DFT results

Cr2 K3 Li1 O8 (#164) by r²SCAN => electrons per atom (filled shells, K 3p) 6.0, band centre from the valence band top (filled shells, K 3p) -10.94 eV, electrons per atom (filled shells, Cr 3d) 3.9, band centre from the valence band top (filled shells, Cr 3d) -3.39 eV, electrons per atom (filled shells, O 2p) 4.8, band centre from the valence band top (filled shells, O 2p) -1.78 eV
As2 Be1 Cs2 K2 (#166) by r2SCAN+rVV10 => energy above hull 23 meV/atom, cohesive energy 2.46 eV/atom, density 3.15 g/cm³